Simulation summary

Sc<sub>2</sub>GeSe<sub>4</sub> [Fd-3m] was studied in r2SCAN+rVV10, where its calculated density equals 4.45 g cm⁻³, its energy relative to the most stable decomposition products equals 87 meV per atom and its E<sub>coh</sub> equals 4.71 eV per atom.
Within r²SCAN, SrGdAlO4 [Cmcm] is found to have a calculated density of 6.62 g cm⁻³, an energy relative to the most stable decomposition products of 29 meV per atom and an E<sub>coh</sub> of 6.37 eV per atom.
Within r²SCAN, La6Pd16In7 [Fm-3m] is found to have a calculated density of 9.32 g cm⁻³, an energy relative to the most stable decomposition products of 55 meV per atom, an E<sub>coh</sub> of 4.42 eV per atom and a density of states at the Fermi energy of 0.63 per eV per atom.
KPd5 [P6/mmm] was studied in r²SCAN, where its calculated density equals 8.52 g cm⁻³, its E<sub>coh</sub> equals 3.51 eV per atom and its density of states at the Fermi energy equals 0.873 per eV per atom.
Within r2SCANh, Zn16SiTe15 [I-43m] is found to have a calculated density of 5.54 g cm⁻³ and an energy relative to the most stable decomposition products of 86 meV per atom.
ordered W<sub>0.5</sub>Mo<sub>0.5</sub>Se<sub>2</sub> [Pm] was studied in r2SCAN+rVV10, where its calculated density equals 7.97 g cm⁻³, its energy relative to the most stable decomposition products equals 1 meV per atom and its E<sub>coh</sub> equals 4.89 eV per atom.
Within r²SCAN, W<sub>2</sub>ReRh<sub>3</sub> [P2/m] is found to have a calculated density of 16.56 g cm⁻³, an energy relative to the most stable decomposition products of 55 meV per atom, an E<sub>coh</sub> of 6.79 eV per atom and a density of states at the Fermi energy of 0.62 per eV per atom.
Within r²SCAN, ordered Mg<sub>0.5</sub>Zn<sub>0.5</sub>Ru<sub>4</sub> [P2/m] is found to have a calculated density of 10.71 g cm⁻³, an energy relative to the most stable decomposition products of 60 meV per atom, an E<sub>coh</sub> of 5.35 eV per atom and a density of states at the Fermi energy of 0.64 per eV per atom.
Within r²SCAN, LiMg4Zn2AlTe8 [I-4m2] is found to have a calculated density of 4.22 g cm⁻³, an energy relative to the most stable decomposition products of 42 meV per atom and an E<sub>coh</sub> of 2.91 eV per atom.
Tm<sub>2</sub>ZrNi<sub>2</sub> [C2/m] was studied in r²SCAN, where its calculated density equals 8.98 g cm⁻³, its energy relative to the most stable decomposition products equals 26 meV per atom and its density of states at the Fermi energy equals 0.78 per eV per atom.
Zr<sub>3</sub>ZnO [Cmcm] was studied in r²SCAN, where its calculated density equals 6.96 g cm⁻³, its energy relative to the most stable decomposition products equals -12 meV per atom, its E<sub>coh</sub> equals 5.61 eV per atom and its density of states at the Fermi energy equals 0.63 per eV per atom.
Within r²SCAN, WPd<sub>2</sub> [I4/mmm] is found to have a calculated density of 14.53 g cm⁻³, an energy relative to the most stable decomposition products of 202 meV per atom, an E<sub>coh</sub> of 5.27 eV per atom and a density of states at the Fermi energy of 0.34 per eV per atom.
Within r²SCAN, FeCo<sub>3</sub>B<sub>4</sub> [Pm] is found to have a calculated density of 7.46 g cm⁻³, an energy relative to the most stable decomposition products of 26 meV per atom, an E<sub>coh</sub> of 5.68 eV per atom and a density of states at the Fermi energy of 0.28 per eV per atom.
Within r²SCAN, GaHf<sub>4</sub>S<sub>8</sub> [R-3m] is found to have a calculated density of 5.44 g cm⁻³, an energy relative to the most stable decomposition products of 57 meV per atom, an E<sub>coh</sub> of 5.60 eV per atom and a density of states at the Fermi energy of 0.32 per eV per atom.
Within r²SCAN, CaMgGeO4 [Pnma] is found to have a calculated density of 3.73 g cm⁻³, an energy relative to the most stable decomposition products of 0 meV per atom and an E<sub>coh</sub> of 5.40 eV per atom.
Within r²SCAN, Y<sub>2</sub>Ir<sub>5</sub>B<sub>2</sub> [R-3m] is found to have a calculated density of 14.31 g cm⁻³, an energy relative to the most stable decomposition products of -11 meV per atom, an E<sub>coh</sub> of 7.06 eV per atom and a density of states at the Fermi energy of 0.34 per eV per atom.
NaY<sub>7</sub>C<sub>4</sub> [P-6m2] was studied in r²SCAN, where its calculated density equals 4.05 g cm⁻³, its energy relative to the most stable decomposition products equals 75 meV per atom, its E<sub>coh</sub> equals 5.35 eV per atom and its density of states at the Fermi energy equals 0.42 per eV per atom.
Within r2SCAN+rVV10, Rb4AsBr3 [P21] is found to have a calculated density of 3.54 g cm⁻³, an energy relative to the most stable decomposition products of 32 meV per atom and an E<sub>coh</sub> of 2.95 eV per atom.
Within r²SCAN, Sc<sub>3</sub>Zr<sub>6</sub>C<sub>8</sub> [P3m1] is found to have a calculated density of 5.46 g cm⁻³, an energy relative to the most stable decomposition products of 21 meV per atom, an E<sub>coh</sub> of 7.17 eV per atom and a density of states at the Fermi energy of 0.22 per eV per atom.
L10 MnPd [P4/mmm] was studied in r²SCAN, where its calculated density equals 9.12 g cm⁻³, its energy relative to the most stable decomposition products equals -82 meV per atom, its E<sub>coh</sub> equals 4.21 eV per atom and its density of states at the Fermi energy equals 0.11 per eV per atom.
Within r²SCAN, ordered In<sub>0.25</sub>Ga<sub>0.25</sub>Al<sub>0.5</sub>N [I-42m] is found to have a calculated density of 5.18 g cm⁻³, an energy relative to the most stable decomposition products of 54 meV per atom and an E<sub>coh</sub> of 4.90 eV per atom.
TaMo<sub>2</sub>N [P4/nmm] was studied in r²SCAN, where its calculated density equals 12.21 g cm⁻³, its E<sub>coh</sub> equals 6.66 eV per atom and its density of states at the Fermi energy equals 0.263 per eV per atom.
Within r²SCAN, Gd<sub>2</sub>O<sub>2</sub>(SeO<sub>4</sub>) [C2/c] is found to have a calculated density of 7.04 g cm⁻³, an energy relative to the most stable decomposition products of -65 meV per atom and an E<sub>coh</sub> of 5.56 eV per atom.
Within r2SCAN+rVV10, Cs<sub>2</sub>CaI<sub>4</sub> [I4/mmm] is found to have a calculated density of 3.87 g cm⁻³, an energy relative to the most stable decomposition products of 28 meV per atom and an E<sub>coh</sub> of 3.18 eV per atom.
Within r²SCAN, TmNiC<sub>2</sub> [Amm2] is found to have a calculated density of 9.04 g cm⁻³, an energy relative to the most stable decomposition products of -70 meV per atom and a density of states at the Fermi energy of 0.23 per eV per atom.
Within r²SCAN, Zr3PS4 [R-3m] is found to have a calculated density of 3.97 g cm⁻³, an energy relative to the most stable decomposition products of 16 meV per atom, an E<sub>coh</sub> of 5.75 eV per atom and a density of states at the Fermi energy of 0.16 per eV per atom.
V<sub>2</sub>GeAs<sub>3</sub> [Cm] was studied in r²SCAN, where its calculated density equals 6.82 g cm⁻³, its energy relative to the most stable decomposition products equals 131 meV per atom, its E<sub>coh</sub> equals 3.97 eV per atom and its density of states at the Fermi energy equals 0.30 per eV per atom.
Mg<sub>2</sub>ScSbO<sub>6</sub> [R-3] was studied in r²SCAN, where its calculated density equals 4.52 g cm⁻³, its energy relative to the most stable decomposition products equals 42 meV per atom and its E<sub>coh</sub> equals 5.41 eV per atom.
TiRe<sub>4</sub>N<sub>3</sub> [P-6m2] was studied in r²SCAN, where its calculated density equals 15.84 g cm⁻³, its energy relative to the most stable decomposition products equals 53 meV per atom, its E<sub>coh</sub> equals 6.67 eV per atom and its density of states at the Fermi energy equals 0.23 per eV per atom.
Sr16PtSn7O32 [P2/m] was studied in r2SCANh, where its calculated density equals 5.95 g cm⁻³.
Within r²SCAN, CaY2Sb2Te [Immm] is found to have a calculated density of 5.28 g cm⁻³, an energy relative to the most stable decomposition products of 72 meV per atom, an E<sub>coh</sub> of 4.45 eV per atom and a density of states at the Fermi energy of 0.02 per eV per atom.
RaSiC3 [P6/mmm] was studied in r²SCAN, where its calculated density equals 5.61 g cm⁻³, its energy relative to the most stable decomposition products equals 34 meV per atom, its E<sub>coh</sub> equals 5.95 eV per atom and its density of states at the Fermi energy equals 0.35 per eV per atom.